Computed values

- (110)-oriented tetragonal Sc$_{4}$TiSb$_{5}$ surface in No. 139, film 11.5 angstroms in thickness: HSE06 density of states within about 0.2 eV of the Fermi level 0.289 states/eV per atom